Simulation summary

compound  symmetry  case  functional  remark  result
amorphous Ga-Zn oxide (Ga:Zn = 1:2)  -  Zn atom (bonded to 4 O; 3.72 Å from the defect) at an O vacancy (charge +2; the missing O was bonded to 4 Zn; nearest metals Zn at 2.2 Å, Zn at 2.6 Å, Zn at 2.8 Å, Ga at 3.1 Å and Zn at 3.3 Å)  r2SCAN  such values missed their lab check; a learned potential made the glass; includes a lasting rearrangement of the glass  ⁶⁷Zn C_Q 15.6 MHz; EFG asymmetry parameter η 0.38
AlN(0001) with three OH and one H2O per four outermost Al atoms, one on each  -  surface O atom (bonded to H and Al, and to Hf of the adsorbate; donating an H bond to O; 0.1 Å above the adsorbate-free surface's top heavy atom) beside reacted Hf(NMe2)4 (turned into C8H26HfN4 (with H2 from the slab, on O)), 1.00 nm⁻² coverage  r2SCAN+rVV10  the slab has an unscreened polarization field; the surface is metastable, as it has a lower form; other products may be lower  bond distance R(O–H) 1.01 Å; bond distance R(O–Al) 1.86 Å; O–Hf bond length to the adsorbate 2.22 Å; donated H-bond length (H···O) 1.66 Å
single Cl-for-O substitution in amorphous-phase InGaZnO4  -  O site with Ga–O = 1.82 Å and In–O = 2.10, 2.11 Å before defect formation  r2SCAN  a learned potential made the glass; not checked against measurements; one site in one model  Fermi level, counted upwards from the conduction band minimum, at which the ion takes two electrons and parts into a neutral O vacancy and a distant ion (charge +1) 0.95 eV
AlMeCl2 adsorbed on Si(111), with one H on each top Si atom  -  non-dissociative adsorption, θ = 0.87 nm⁻²  RPBE-D3//r2SCAN+rVV10  not checked against measurements; counts from the monomer, though the vapour can be largely dimers  adsorption energy (negative if bound) -0.52 eV
amorphous mixed oxide of indium, gallium and zinc in the atomic proportions 2:1:2  -  O atom (bonded to 4 In; 3.81 Å from the defect) at an O vacancy holding one H (charge +1; as H on metal; the missing O was bonded to 1 In, 1 Ga and 1 Zn; nearest metals Ga at 1.9 Å, Zn at 2.2 Å, Zn at 2.7 Å, In at 3.0 Å and Ga at 3.7 Å)  r2SCAN  not checked against measurements; a learned potential made the glass; without the cell's charged background, about 0.2 eV higher per unit of positive charge; with the core hole its sign may differ  initial-state O 1s core-level binding energy shift relative to the O average in the defect-free film -0.08 eV; initial-state O 1s core-level binding energy shift relative to the same atom in the defect-free structure -0.03 eV
adsorbate-free CoSi2(111) cut to expose an intact Si-Co-Si sandwich layer  -  Cl atom (bonded to Ga, and to Si of the surface; one of 2 alike) of intact adsorbed GaCl3, 0.91 nm⁻² coverage  RPBE ΔSCF on r2SCAN+rVV10 geometries  its lab check passed, but had no case like this; partly dissociated, with a bond stretched by over 18%; at best metastable, as a reacted form is lower  Cl 2p3/2 BE (vs. EF, one-point calibration to experiment) 198.71 eV
bare Ir(111)  -  band of the antisymmetric deformation of CH3 bonded to O (2 modes per cell) at the reacting site before the step OMe* + H* → MeOH (earlier: MeOH dissociates at a bond to H), 1.0 nm² cell  r2SCAN+rVV10  such values missed their lab check in r2SCAN+rVV10  lowest harmonic frequency in the band 1405 cm-1; harmonic wave number of the uppermost mode in the band 1425 cm-1
a free-standing (100) film of 6 cation layers cut from non-polar orthorhombic (Pbcn) Hf0.5Zr0.5O2  -  indexed on a 4.9 × 5.7 × 5.2 Å cell, Hf and Zr in alternate planes, with 1 HF taken up on each face per 30 Å² cell  r2SCAN+rVV10  not checked against measurements  average cation–F bond length for surface F coordinated to 1 cation 1.96 Å; average atoms-in-molecules (AIM) charge per surface F atom bonded to 1 cation -0.75 e; ⟨M–O⟩ bond length of 2-coordinated surface O atoms 1.96 Å; average Bader charge of 2-fold coordinated surface O -1.20 e; ⟨M–O⟩ bond length of 3-coordinated surface O atoms 2.11 Å; average Bader charge of 3-fold coordinated surface O -1.34 e
bare Rh(111)  -  band of the antisymmetric deformation of CH3 bonded to two Rh (the higher in wavenumber of 2 such; one mode per cell) at the reacting site before the step Me* + H* → CH4 (earlier: CH4 dissociates at a bond to H), 1.0 nm² cell  rev-vdW-DF2  such values missed their lab check in r2SCAN+rVV10  band position (harmonic approximation) 1395 cm-1
GaN (gallium nitride)  -  Ga-site Mn complexed with Ga-site Sn, charge 0, spin 5/2, about C1 symmetry, nucleus: Ga with 4 N at 1.90 to 1.96 Å, 3.17 Å from the atom with the most spin, mean of 2 alike  PBEsol on HSE06 geometries  -  ⁶⁹Ga nuclear quadrupole coupling eQV_zz/h -10.2 MHz; net spin within the atom's Voronoi cell 0.013 electrons
C (carbon)  Fd-3m, cubic  Mg-vacancy complex, total spin moment of 0 μB in the 0 charge state and 1 μB in the -1 charge state, with a metastable structure in the -1 charge state  r2SCAN  may be a broken-symmetry spin state; such values missed their lab check  Franck–Condon energy EFC in final charge state 0, from the ground-state geometry of initial charge state -1 0.11 eV; dimensionless Huang–Rhys coupling constant S for the defect relaxing in charge state 0 from its charge -1 geometry 1.3; effective mode energy in charge state 0, one-dimensional 0/-1 configuration coordinate 79 meV; Franck–Condon energy EFC in final charge state -1, from the ground-state geometry of initial charge state 0 0.10 eV; dimensionless Huang–Rhys coupling constant S for the defect relaxing in charge state -1 from its charge 0 geometry 1.2; effective mode energy in charge state -1, one-dimensional 0/-1 configuration coordinate 79 meV
amorphous oxide of Ga and Zn in the atomic ratio 5:1  -  O atom (bonded to 2 Ga and 1 Zn; 3.17 Å from the defect) at interstitial H (charge -1; as a hydroxyl; nearest metals Zn at 2.2 Å, Ga at 2.6 Å, Ga at 2.7 Å, Ga at 2.8 Å and Ga at 2.9 Å)  r2SCAN  not checked against measurements; a learned potential made the glass; metals trap two of the electrons; includes a lasting rearrangement of the glass; without the cell's charged background, about 0.2 eV higher per unit of positive charge; with the core hole its sign may differ  initial-state O 1s core-level binding energy shift relative to the O average in the defect-free film -0.10 eV; initial-state O 1s core-level binding energy shift relative to the same atom in the defect-free structure -0.13 eV